First-principles data

Within r2SCAN meta-GGA, Eu<sub>6</sub>Mg<sub>7</sub>H<sub>26</sub> (europium magnesium hydride) (C2/m) is found to have an average electron effective mass of 1.10 m₀. When K4MnBr6 (R-3c) is measured, the density is 3.18 g/cm³ (K4CdCl6 type, powder, 298 K, pycnometry and X-ray). K<sub>4</sub>MnBr<sub>6</sub> (potassium manganese bromide) (R-3c) was studied in r2SCAN+U+rVV10, where its shear modulus μ equals 10.7 GPa, its Young's modulus (Y) equals 26.9 GPa, its Poisson's coefficient ν equals 0.26, its mass per unit volume equals 3.29 g/cm^3, its bulk modulus of elasticity equals 18.6 GPa and its universal anisotropy index A^U equals 0.11. intermetallic YZr<sub>2</sub>Ga<sub>4</sub> (I4/mmm) was studied in r2SCAN meta-GGA, where its interband contribution to ε<sub>2</sub> at 3 eV equals 13 and its interband contribution to ε<sub>2</sub> at 5 eV equals 10. Ti<sub>3</sub>Fe<sub>2</sub>Pd<sub>2</sub>As<sub>4</sub> (titanium iron palladium arsenide) (Pm) was studied in r2SCAN meta-GGA, where its mean Ti Bader volume equals 10.4 Å³, its mean Fe Bader volume equals 12.4 Å³, its mean Pd Bader volume equals 18.0 Å³ and its mean As Bader volume equals 21.0 Å³.